First-principles data

Within DFT-r2SCAN, V4BC2 (Cmcm) is found to have a shear modulus of 164 GPa and a Young's modulus of 410 GPa.